Simulation summary

[r2SCAN+D3(BJ)-ATM] orthorhombic BaMg2S3 (No. 71), neutral barium vacancy (VBa), simulation box of 30 atoms (remark: doubtful): total magnetization of the cell = 1.926 μ_B